First-principles data

bare (0001) face of ruthenium, reaction Hf(NMe2)4 → C8H23HfN4* + H* (by C-H scission; Hf(NMe2)4 = tetrakis(dimethylamido)hafnium) at a full inhibitor layer of butanal (bound by butanal → C4H7O* + ½ H2; 3.8 per nm²), 1.57 nm² cell by r2SCAN+rVV10 (remark: not checked against measurements) → transition-state energy (relative to the separated reactants) 0.54 eV, activation barrier (from the adsorbed state) 1.30 eV, shift of the transition-state energy by the inhibitor (inhibited less uninhibited surface, each at its best site) 4.11 eV